Simulation summary

At the r2SCAN+rVV10 level, a free-standing (0001) La2O3 slab (hexagonal, P-3m1) comprising 4 cation layers ((2×2) cell, each of the two faces with 2 × O adsorbed as peroxide per 53 Å² cell, indexed on a 3.9 × 3.9 × 6.1 Å cell) (remark: not checked against measurements; rough) shows an energy of a triplet state above the singlet of 4.3 eV. At the r2SCAN+rVV10//rev-vdW-DF2 level, the elementary step CH3C(CH)NH2* → CH2C(CH)NH2* + H* on the Al/Cu-terminated θ-CuAl2(101) surface (remark: the same calculation in rev-vdW-DF2 missed its lab check) shows an activation barrier from the adsorbed reactant of 1.22 eV. At the transition-state theory on rev-vdW-DF2//r2SCAN+rVV10 level, the etch step *Ni + *F → NiF(g) (the Ni is an adatom, and takes F from the terrace) on Ni(111) with a terrace F coverage of 1.2 nm⁻² (surface area of 0.83 nm² per cell) (remark: not checked against measurements; a higher saddle may lie on the way; the products lie above the transition state) shows a log10 of the rate constant of crossing the barrier in s⁻¹ (25 °C) of 8.5, a log10 of the rate constant of crossing the barrier in s⁻¹ (250 °C) of 10.4 and a log10 of the rate constant of crossing the barrier in s⁻¹ (600 °C) of 11.4. At the r2SCAN+rVV10 level, Mg+Nb co-substituted ZrO2 with the tetragonal P42/nmc structure (cation-site fractions: 6.25% Mg, 12.5% Nb) (0 GPa, Zr26Nb4Mg2O64 quasirandom supercell, single configuration) (remark: this method missed its lab check) shows an energy relative to the polar Pca21 phase of 21.2 meV per formula unit.